r²SCAN gives potassium tetrafluoroaluminate in Amm2, orthorhombic a max. k_t² of 2.3 % and a largest longitudinal piezoelectric stress constant of 0.34 C m⁻².
r²SCAN gives Ca₄SbAsO in I4mm, tetragonal a max. k_t² of 5.9 %, a max. longitudinal piezoelectric d coefficient of 11.3 pC/N, a highest longitudinal piezoelectric stress constant of 0.87 C m⁻², a maximum longitudinal piezoelectric voltage coefficient of 77.7 mV m/N, a hydrostatic piezoelectric coefficient d_h of 6.5 pC/N and a max. piezoelectric d_shear over all cuts of 10.6 pC/N.
r2SCAN+rVV10 gives lithium tetraiodoaluminate in I4̄, tetragonal a max. k_t² of 0.6 %, a max. longitudinal piezoelectric d coefficient of 6.0 pC/N, a largest longitudinal piezoelectric stress constant of 0.07 C m⁻², a largest g_33 over all crystal orientations of 142.0 mV m/N, a hydrostatic piezoelectric coefficient d_h of 0.0 pC/N and a max. piezoelectric d_shear over all cuts of 20.9 pC/N.